DFT results

Ba₂Pd₄InSn₃ (P4̄m2, tetragonal); r2SCAN; barium 5p occupation number per atom: 6.0; normalized first moment of the occupied Ba 5p projected density of states about EF: -13.50 eV; palladium 4d occupation number per atom: 9.4; normalized first moment of the occupied Pd 4d projected density of states about EF: -3.08 eV; indium 5s occupation number per atom: 1.4; normalized first moment of the occupied In 5s projected density of states about EF: -5.38 eV
Hf₄InGaP₂ (P6̄m2, hexagonal); r2SCAN; gallium 4s occupation number per atom: 1.2; normalized first moment of the occupied Ga 4s projected density of states about EF: -6.35 eV; gallium 4p occupation number per atom: 2.2; normalized first moment of the occupied Ga 4p projected density of states about EF: -2.29 eV; phosphorus 3p occupation number per atom: 3.6; normalized first moment of the occupied P 3p projected density of states about EF: -4.53 eV
Hf₂TiNi₂Rh₂As₄ (Pm, monoclinic); r2SCAN; hafnium 5d occupation number per atom: 3.1; normalized first moment of the occupied Hf 5d projected density of states about EF: -3.09 eV; titanium 3d occupation number per atom: 3.0; normalized first moment of the occupied Ti 3d projected density of states about EF: -2.01 eV; nickel 3d occupation number per atom: 8.9; normalized first moment of the occupied Ni 3d projected density of states about EF: -2.21 eV
La₂Pt₄Ga₃As (P4̄m2, tetragonal); r2SCAN; lanthanum 5d occupation number per atom: 2.0; normalized first moment of the occupied La 5d projected density of states about EF: -2.96 eV; lanthanum 4f occupation number per atom: 0.2; normalized first moment of the occupied La 4f projected density of states about EF: -2.16 eV; platinum 5d occupation number per atom: 8.9; normalized first moment of the occupied Pt 5d projected density of states about EF: -3.70 eV
La₅Sn₂C₂ (Pbam, orthorhombic); r2SCAN; lanthanum 5d occupation number per atom: 2.0; normalized first moment of the occupied La 5d projected density of states about EF: -1.85 eV; lanthanum 4f occupation number per atom: 0.1; normalized first moment of the occupied La 4f projected density of states about EF: -1.46 eV; tin 5s occupation number per atom: 1.4; normalized first moment of the occupied Sn 5s projected density of states about EF: -6.89 eV
MnNiSb₄ (P2/m, monoclinic); r2SCAN; manganese 3d occupation number per atom: 5.6; normalized first moment of the occupied Mn 3d projected density of states about EF: -3.06 eV; nickel 3d occupation number per atom: 8.9; normalized first moment of the occupied Ni 3d projected density of states about EF: -2.51 eV; antimony 5s occupation number per atom: 1.8; normalized first moment of the occupied Sb 5s projected density of states about EF: -9.40 eV
Zr₄NiGa₃ (Pmm2, orthorhombic); r2SCAN; gallium 4p occupation number per atom: 2.5; normalized first moment of the occupied Ga 4p projected density of states about EF: -2.33 eV
PaTc₂Al (P4/mmm, tetragonal); r2SCAN; protactinium 6d occupation number per atom: 3.3; normalized first moment of the occupied Pa 6d projected density of states about EF: -3.05 eV; protactinium 5f occupation number per atom: 1.8; normalized first moment of the occupied Pa 5f projected density of states about EF: -1.52 eV; technetium 4d occupation number per atom: 6.1; normalized first moment of the occupied Tc 4d projected density of states about EF: -2.03 eV
Er₂Al₃Ge₄ (Cmce, orthorhombic); r2SCAN; erbium 5d occupation number per atom: 2.2; normalized first moment of the occupied Er 5d projected density of states about EF: -3.47 eV; aluminum 3p occupation number per atom: 1.9; normalized first moment of the occupied Al 3p projected density of states about EF: -5.48 eV; germanium 4s occupation number per atom: 1.3; normalized first moment of the occupied Ge 4s projected density of states about EF: -8.96 eV
YNi₂Sn₃ (I4/mmm, tetragonal); r2SCAN; tin 5p occupation number per atom: 2.9; normalized first moment of the occupied Sn 5p projected density of states about EF: -3.24 eV
BaCuIn₄ (Cmcm, orthorhombic); r2SCAN; indium 5p occupation number per atom: 2.2; normalized first moment of the occupied In 5p projected density of states about EF: -2.76 eV
YbZn11 (I41/amd); r2SCAN; ytterbium 5d occupation number per atom: 3.1; normalized first moment of the occupied Yb 5d projected density of states about EF: -3.21 eV; ytterbium 4f occupation number per atom: 13.8; normalized first moment of the occupied Yb 4f projected density of states about EF: -0.34 eV; zinc 3d occupation number per atom: 10; normalized first moment of the occupied Zn 3d projected density of states about EF: -7.95 eV